Formula; System; Method; Remark; Result
Cl substituting for one Ru atom at a depth of 4.2 Å in Ru(0001); -; rev-vdW-DF2; -; "height of Cl relative to the top atomic plane of the clean surface -4.70 angstrom; off-centre displacement of the chlorine atom 0.51 angstrom; closest chlorine–ruthenium contact distance 2.34 angstrom; Bader charge on Cl -0.44 e; max. host atom displacement 0.08 angstrom"
Cl in place of one Si atom 0.3 Å below the Si-terminated C49-TiSi2(021) surface; axes a < c < b, Cl relaxes off the site; rev-vdW-DF2; the real surface would probably be partly covered by its own adatoms; "height of Cl relative to the top atomic plane of the clean surface 1.08 angstrom; off-centre displacement of the chlorine atom 1.87 angstrom; closest chlorine–titanium contact distance 2.26 angstrom; Bader charge on Cl -0.59 e; max. host atom displacement 0.21 angstrom"
atomic Cl on the Si-terminated tetragonal MoSi2(112) surface; chlorine in the energetically favored site, area density 1.2 nm⁻²; rev-vdW-DF2; -; "height of Cl relative to the top atomic plane of the clean surface 2.23 angstrom; closest chlorine–silicon contact distance 2.11 angstrom; Bader charge on Cl -0.72 e"
Cl substituting for one Si atom at a depth of 1.4 Å in Si-terminated NiSi2(111); Cl displaced from the lattice site after relaxation; rev-vdW-DF2; metastable, as the impurity lies over 1 eV lower away from the site; "height of Cl relative to the top atomic plane of the clean surface -0.33 angstrom; off-centre displacement of the chlorine atom 1.11 angstrom; closest chlorine–nickel contact distance 2.30 angstrom; closest chlorine–silicon contact distance 2.60 angstrom; Bader charge on Cl -0.57 e; max. host atom displacement 0.40 angstrom"
single Cl-for-Ni substitution 5.0 Å under the mixed Ni–Si termination of NiSi(010); b < a < c setting; rev-vdW-DF2; -; "height of Cl relative to the top atomic plane of the clean surface -4.86 angstrom; off-centre displacement of the chlorine atom 0.72 angstrom; closest chlorine–nickel contact distance 2.20 angstrom; closest chlorine–silicon contact distance 2.36 angstrom; Bader charge on Cl -0.79 e; max. host atom displacement 0.70 angstrom"
Cl in place of one Si atom 4.5 Å below the Si-terminated IrSi(011) surface; axes b < a < c; rev-vdW-DF2; a whole plane shifted sideways, so it may depend on the slab's size; "height of Cl relative to the top atomic plane of the clean surface -4.38 angstrom; off-centre displacement of the chlorine atom 0.31 angstrom; closest chlorine–iridium contact distance 2.48 angstrom; closest chlorine–silicon contact distance 2.95 angstrom; Bader charge on Cl -0.36 e; max. host atom displacement 0.53 angstrom"
Cl adatom on Cu(111); chlorine in the energetically favored site, area density 2.0 nm⁻²; rev-vdW-DF2; -; "height of Cl relative to the top atomic plane of the clean surface 1.89 angstrom; closest chlorine–copper contact distance 2.39 angstrom; Bader charge on Cl -0.50 e"
Cl in place of one Pt atom 4.6 Å below the Pt(111) surface; -; rev-vdW-DF2; -; "height of Cl relative to the top atomic plane of the clean surface -4.30 angstrom; off-centre displacement of the chlorine atom 0.56 angstrom; closest chlorine–platinum contact distance 2.41 angstrom; Bader charge on Cl -0.19 e; max. host atom displacement 0.21 angstrom"